{"formula": "TiCr2Ni9", "sg": "No. 123", "xc": "DFT (r2SCAN)", "ε″ (interband, 3 eV)": 21, "ε″ (interband, 5 eV)": 7.3}
{"formula": "NaTi5Se8", "sg": "No. 12", "xc": "DFT (r2SCAN)", "incompressibility [GPa]": 51}
{"formula": "Ba2Pd6InSn", "sg": "No. 12", "xc": "DFT (r2SCAN)", "mean imaginary part of the interband dielectric function from 800 to 2500 nm": 25}
{"formula": "K2SrP4O12", "sg": "I-4", "xc": "r2SCAN shifted to the HSE06 gap", "ordinary refractive index at 589 nm": 1.55, "n (E ∥ c, λ = 589 nm)": 1.56}